Computed values

Compound & Functional & Decadic logarithm of the forward rate coefficient in s⁻¹ at 200 °C & Decadic logarithm of the forward rate coefficient in s⁻¹ at 300 °C & Decadic logarithm of the forward rate coefficient in s⁻¹ at 400 °C & log10 k_b (s⁻¹ per site, unit coverages) at 300 °C \\
\hline
reaction AlH(Cp)* → AlH* + (Cp)* on Al/Cu-terminated η2-CuAl(001) (axes b < c < a) & harmonic transition-state theory on RPBE//rev-vdW-DF2 & 7.7 & 8.5 & 9.0 & 8.1 \\